Calculated properties

Compound, Case, Functional, Remark, Result
an O vacancy near the interface of amorphous HfO2 on amorphous Al2O3, 0.9 Å into the amorphous HfO2 from interface 1, TASK, one site in one model; the defect moves or rebonds away from this site; a lower structure may be missing; the same calculation in HSE06 missed its lab check, transition level above valence band of amorphous HfO2 (+2/0) 3.74 eV
oxygen-vacancy–hydrogen complex near the interface of an amorphous HfO2 film on amorphous SiO2, 5.5 Å into the amorphous SiO2 from interface 1, r2SCAN, one site in one model; the passivant doesn't stay bonded at the defect; its depth differs with its charge; the same calculation in HSE06 missed its lab check, transition level above valence band of amorphous HfO2 (+1/-1) 2.90 eV